DFT results

[DFT (r2SCAN)] hexagonal vanadium disilicide (space group P6₂22), brittle cleavage parallel to the (101̄1) crystallographic plane, C40-type, non-planar (corrugated) cut, the halves interpenetrating by 0.03 Å, both faces Si-terminated: longitudinal modulus along the plane normal = 395 GPa